DFT results

Calculations on Sb migration by the vacancy mechanism in W2C (space group P-31m) (on W's site, paired with a vacancy of W) with optB86b-vdW on r²SCAN geometries (remark: not checked against measurements; the host rearranges differently round the pair and the lone vacancy) yield an E_b(solute–vacancy), with E_b > 0 for attraction of 1.90 eV.
Calculations on Ag migration by the vacancy mechanism in RuTi (space group Pm-3m) (on Ti's site, paired with a vacancy of Ti) with optB86b-vdW on r²SCAN geometries (remark: not checked against measurements; an upper bound; activation energies built on it missed their lab check) yield a barrier to long-range 3D migration of 2.54 eV and a maximum saddle-point energy of the dopant-moving jumps, with the lowest dopant–vacancy pair as zero of 2.37 eV.
Calculations on tetragonal (P42/nmc) Hf0.5Zr0.5O2 with Ga on 12.5% of the cation sites and compensating vacancies on 3.12% of the O sites (clamped to the polar phase's (111) plane at 0% biaxial strain, in its own lowest orientation, one quasi-random Hf14Zr14Ga4O62 cell) with HSE06 on r²SCAN+rVV10 geometries (remark: not checked against measurements; the tetragonal cell is distorted, and is tetragonal only on average) yield a top of the occupied states relative to that of the polar orthorhombic Pca2_1 film, anion-aligned of -0.02 eV and an anion-aligned conduction band edge, with the polar Pca21 film's conduction band edge as zero of -0.06 eV.
With PBEsol ΔSCF on r²SCAN+rVV10 geometries, we obtain for an F atom (in F4Mo; bonded to Mo, and to Al of the surface; one of 3 alike) of reacted MoF6 (split into F4Mo (on Al) and 2 × F (on Al)) on bare Al(111) slab (coverage 0.91 × 10¹⁴ cm⁻²) (remark: not checked against measurements; other products may be lower) a F 1s binding energy shift relative to F bonded to Mo in gas-phase MoF6 (work function of the adsorbate-free surface added) of -3.83 eV.
With r2SCAN, we obtain for a Zn atom (bonded to 4 O; 2.53 Å from the defect) at interstitial H (charge +1; as a hydroxyl; nearest metals Zn at 2.5 Å, In at 2.6 Å, In at 2.7 Å, In at 2.9 Å and In at 3.1 Å) in amorphous oxide of In and Zn in the atomic ratio 5:1 (remark: not checked against measurements; a learned potential made the glass; without the cell's charged background, about 0.2 eV higher per unit of positive charge; with the core hole its sign may differ) an initial-state contribution to the Zn 1s binding energy shift from the average over Zn atoms in the defect-free film of 0.02 eV and an initial-state Zn 1s core-level shift (CLS) from the same atom's binding energy in the pristine structure of -0.02 eV.
With RPBE//r²SCAN+rVV10, we obtain for the etch step *Al + *OH + HF(g) + H2O(g) → *Al-F + H2O(g) + H2O(g) (HF turning OH into H2O, with H2O as the proton's relay) on hydroxylated α-Al2O3(1-102), with 4.1 terminal OH and 4.1 bridging OH per nm² (1.22 nm² cell) (remark: not checked against measurements) a total adsorption energy of the two co-adsorbed reactants (negative for exothermic adsorption) of -1.55 eV, a ΔE_rxn with reactants and products at infinite separation of -0.62 eV, an E(adsorbed products) − E(separated reactants) of -2.73 eV and an energy to remove the two co-adsorbed product molecules to the gas phase of 2.11 eV.
With HSE06 on r²SCAN+rVV10 geometries, we obtain for a freestanding (011)-oriented Hf0.5Zr0.5O2 thin film 8 cation layers thick, cut from the ferroelectric orthorhombic Pca2_1 phase (adsorbate-free, polar along c, Hf and Zr ordered in alternate layers) (remark: not checked against measurements; it may have no barrier to the lower form; only metastable; the k-mesh can miss a band edge) an IE (positive polar face) of 5.24 eV, an ionization potential (IP) of the negative polar face of 7.10 eV, a depth of the conduction band minimum below the vacuum level of the positive polar face of 1.51 eV, an EA of the negatively polarized surface of 3.38 eV and a theoretical band-gap energy (counting any surface states) of 3.7 eV.
With TASK on r²SCAN geometries, we obtain for InAlP2 (P-4m2) with Si on 12.5% of the In sites (1.4×10²¹ cm⁻³) (ordered alloy, periodic array of neutral dopants, at the undoped r2SCAN lattice, no spin-orbit coupling) (remark: the same calculation in HSE06 missed its lab check; the band edge that is followed isn't the host's outermost in this method) a theoretical dopant-induced band-gap change ΔE_g between host-derived band edges of -0.148 eV.
With rev-vdW-DF2 with spin-orbit coupling, we obtain for a HfSSe/ZrS2 van der Waals bilayer in AbC BcA stacking, upper HfSSe layer with Se facing ZrS2, S facing vacuum and Hf in between (atomic planes listed from the bottom, A/B/C for anions, layers strained to share one in-plane unit cell) (remark: not checked against measurements) a theoretical band-gap energy of 0.3 eV.
Calculations on a 4-atom W nanocluster on a bare rutile TiO2(110) support (lowest-energy isomer identified, without surface reaction) with PBEsol (remark: the same calculation in r2SCAN+rVV10 missed its lab check; rests on an intact structure that is metastable against reacting with the surface; depends on the slab's thickness) yield a binding energy per atom relative to isolated adatoms (positive = bound) of 1.79 eV, a detachment energy of one atom to an isolated adatom of 3.13 eV and an E_2 + E_2 − E_N (adsorbed clusters, N the total number of atoms) of 3.29 eV.
Calculations on an O atom (bonded to 2 In and 2 Zn; 3.28 Å from the defect) at an O vacancy (charge 0; the missing O was bonded to 2 In and 2 Zn; nearest metals In at 1.5 Å, Zn at 1.8 Å, Zn at 2.2 Å, Ga at 3.0 Å and In at 3.1 Å) in a-InGaZnO (In:Ga:Zn = 1:1:4) with HSE06 on r²SCAN geometries (remark: such values missed their lab check; a learned potential made the glass) yield a ¹⁷O quadrupole coupling constant (C_Q) of 3.07 MHz.
With HSE06 + one-dimensional multiphonon theory, we obtain for a vacancy of Ti in tetragonal SrTiO3 (space group I4/mcm) (net spin 1 μB at charge -1 and 0 μB at charge -2, in a metastable form at charge -2) (remark: one charge is never the lowest (negative U); depends on the cell's size; may include a distortion of the host itself; from an extrapolated curve; other routes probably dominate; depends on where the coupling is taken; such values missed their lab check badly, and real capture can be far faster) a direct multiphonon-emission cross section for valence-band hole capture at 300 K, q = -2 of 2.7e-17 cm², a direct multiphonon-emission cross section for valence-band hole capture at 150 K, q = -2 of 4e-17 cm², a direct multiphonon-emission cross section for valence-band hole capture at 450 K, q = -2 of 2.2e-17 cm², a direct multiphonon hole capture coefficient at 300 K for the defect in charge state -2 of 1.8e-10 cm³/s and a thermal activation energy of σ_p near 300 K, hole capture by the defect in charge state -2 of -0.01 eV.
Calculations on a freestanding (010)-oriented ZrO2 thin film 6 cation layers thick, cut from the ferroelectric orthorhombic Pca2_1 phase (polar axis: c, adsorbed HCl: 1 per face, cell area: 27 Å²) with r²SCAN+rVV10 (remark: not checked against measurements; the bare film is only metastable) yield an average adsorption energy E_ads per HCl molecule, referenced to the clean slab (negative if favourable) of -2.195 eV.
With r2SCAN, we obtain for polar orthorhombic (Pca21) Hf0.5Zr0.5O2 with Ba on 6.25% of the cation sites and compensating vacancies on 3.12% of the O sites ((001) film at +2% biaxial strain, one quasi-random Hf15Zr15Ba2O62 cell, lowest unconstrained path found for polarization reversal in 32 formula units) (remark: not checked against measurements) a ferroelectric switching barrier of 29.9 meV per formula unit.
Calculations on an In-for-Ga substitution in α-gallium oxide (charge-neutral) with PBEsol (partly with r²SCAN force constants) + T-matrix (remark: not checked against measurements) yield a lowest resonance frequency in phonon scattering from the phase shifts, including broad resonances of 3.9 THz.
Calculations on P_1 on Hf(0001) with RPBE (remark: the same calculation in r2SCAN+rVV10 missed its lab check on barriers; the program warned about an electronic state; the slab's magnetism may be an artefact) yield a surface migration energy by the hopping mechanism, easiest direction of 0.182 eV.
Calculations on Ga migration by the vacancy mechanism in Ni2Al3 (space group P-3m1) (on Ni's site, paired with a vacancy of Ni) with optB86b-vdW on r²SCAN geometries (remark: not checked against measurements) yield an E_b(solute–vacancy), with E_b > 0 for attraction of 0.18 eV.
Calculations on atomic Pt on Si-terminated PtSi(011) (b < a < c setting) with 10.1 Si per nm² preadsorbed (periodic surface cell of 1.58 square nanometres) with rev-vdW-DF2 (remark: this method missed its lab check on clean surfaces; the surface itself rearranges) yield a formation energy relative to Pt(s) of -1.08 eV and a change in adsorption energy relative to the clean surface (positive = weaker binding) of -1.58 eV.
With ωB97M-V//ωB97X-D3(BJ), we obtain for the gas-phase dissociative ionization e⁻ + LaCp2H → LaCp2 + H⁺ + 2 e⁻ (remark: not checked against measurements) a thermochemical threshold E_th(0 K) of 16.47 eV.
With r²SCAN+rVV10//rev-vdW-DF2, we obtain for the reaction Ti(CH3)Cp2* → TiCp2* + CH3* on Si-terminated TiSi(210) (axes b < c < a) (remark: this method puts whole depositions too far uphill; the surface itself rearranges) a reaction energy relative to isolated adsorbed species, without coadsorbate interactions of -0.03 eV.
With r²SCAN+rVV10, we obtain for (001)-oriented polar orthorhombic Hf0.5Zr0.5O2 (space group Pca2_1) between short-circuited (111)-oriented nickel electrodes (8 cation planes, ordered alloy film, fcc Ni strained in-plane to the film, monodomain with abrupt interfaces, P from cubic fluorite, interface where P starts (points away from the electrode)) (remark: not checked against measurements) a Hf(film)–Ni(electrode) contacts per unit interface area of 12.6 per nm², a minimum Hf(film)–Ni(electrode) interatomic distance d_min of 2.76 Å and a mean separation of film Hf and electrode Ni atoms in contact across the interface of 3.25 Å.
With PBEsol on r²SCAN geometries, we obtain for Li at an interstitial site in Ta4N3 (space group I4/mmm) (defect rock salt, vacancies ordered) (remark: not checked against measurements) a Li defect formation energy (reference: elemental bulk Li) of 3.70 eV.
Calculations on an O atom (bonded to 2 In and 1 Zn; to 3 In and 1 Zn without the defect; 1.77 Å from the defect) at interstitial H (charge +1; as a hydroxyl; nearest metals Zn at 2.4 Å, In at 2.6 Å, In at 2.7 Å, In at 2.7 Å and Zn at 3.0 Å) in amorphous oxide of In and Zn in the atomic ratio 2:1 with r2SCAN (remark: not checked against measurements; a learned potential made the glass; includes a lasting rearrangement of the glass; without the cell's charged background, about 0.2 eV higher per unit of positive charge; with the core hole its sign may differ) yield an initial-state contribution to the O 1s binding energy shift from the average over O atoms in the defect-free film of -0.27 eV and an initial-state O 1s core-level shift (CLS) from the same atom's binding energy in the pristine structure of -0.51 eV.
Calculations on a defect pair of a Ca-for-Hf substitution and a W-for-Hf substitution in m-hafnium oxide (charge state 0) with r2SCAN (remark: such values missed their lab check, which had only other elements) yield an initial-state Hf 4f core-level binding energy shift relative to the pristine crystal for an atom 4.4 Å from the defect center of -0.10 eV and an initial-state Hf 4f core-level binding energy shift relative to the pristine crystal for an atom 4.5 Å from the defect center of -0.23 eV.